Calculated properties

GGA-PBE run on MgO2 in #136 finished: formation energy = -0.8 eV per atom [experimental value: MgO2 (Pa-3): formation enthalpy -148.9 kcal/mol (298 K)]
PET-OMat-S (machine-learned potential) run on CoAuAl6 in P-6m2 finished: formation energy = -0.2 eV per atom
r²SCAN run on CNb2Si in #166 finished: formation energy = -0.5 eV per atom
r²SCAN run on PtSn4 in #68 finished: formation energy = -0.2 eV per atom